Computed values

crystal	case	functional	remark	result
the reaction H2* → 2 H* on Mo(110) precovered with 2.7 N(CH3)2 per nm²	1.12 nm² cell	r²SCAN+rVV10//rev-vdW-DF2	the same calculation in rev-vdW-DF2 missed its lab check on clean surfaces' barriers; an adsorbed state may be short-lived; the top lies below the separated reactants or products	E<sub>TS</sub> − E<sub>IS</sub>, with the adsorbed reactant as initial state -0.02 eV
the reaction CCHC(C)CH(C)O* → CCHC(C)CHO* + C* on Ru(10-11)	-	rev-vdW-DF2	this method missed its lab check	E<sub>TS</sub> − E<sub>IS</sub>, with the adsorbed reactant as initial state 0.50 eV
elementary step Ir(CH<sub>2</sub>CHCH<sub>2</sub>)* → Ir(CH<sub>2</sub>CHCH)* + H* at the Al/Ir-terminated (110) surface of IrAl	-	rev-vdW-DF2	this method missed its lab check	E<sub>TS</sub> − E<sub>IS</sub>, with the adsorbed reactant as initial state 0.74 eV
Ta(C<sub>2</sub>H<sub>5</sub>)Br<sub>4</sub>* → TaBr<sub>4</sub>* + C<sub>2</sub>H<sub>5</sub>* on Al-terminated Al<sub>3</sub>Ta(110)	-	r²SCAN+rVV10//rev-vdW-DF2	the same calculation in rev-vdW-DF2 missed its lab check; the barrier may be too low, as DFT didn't follow the whole path	E<sub>TS</sub> − E<sub>IS</sub>, with the adsorbed reactant as initial state 0.47 eV
SiBrCl<sub>2</sub>(ads) → SiBrCl(ads) + Cl(ads) on Si-terminated tetragonal MoSi<sub>2</sub>(112)	-	RPBE//rev-vdW-DF2	the saddle is mainly another motion than the bond's breaking	E<sub>TS</sub> − E<sub>IS</sub>, with the adsorbed reactant as initial state 0.54 eV
elementary step AlHF<sub>2</sub>* + * → AlF<sub>2</sub>* + H* on Al<sub>3</sub>Ti(110) with Al termination	-	rev-vdW-DF2	this method missed its lab check	E<sub>TS</sub> − E<sub>IS</sub>, with the adsorbed reactant as initial state 0.36 eV; apparent activation barrier, referenced to the gas-phase reactant -1.50 eV
*HCN → *CH + *N over Co(0001)	-	optB88-vdW//rev-vdW-DF2	the same calculation in rev-vdW-DF2 missed its lab check	E<sub>TS</sub> − E<sub>IS</sub>, with the adsorbed reactant as initial state 1.20 eV; apparent activation barrier, referenced to the gas-phase reactant -0.55 eV
elementary step CH<sub>3</sub>N* → CH<sub>3</sub>* + N* at the Co/Si-terminated (100) surface of CoSi	-	RPBE//rev-vdW-DF2	-	E<sub>TS</sub> − E<sub>IS</sub>, with the adsorbed reactant as initial state 1.65 eV